Simulation summary

Calculations on Zr3O3N2 (space group Cmcm) (temperature: 1200) with PET-MAD yield a CTE anisotropy Δα (max − min over a, b and c) between 300 K and 1200 K, from MD using a universal MLIP of 4.5 10⁻⁶/K.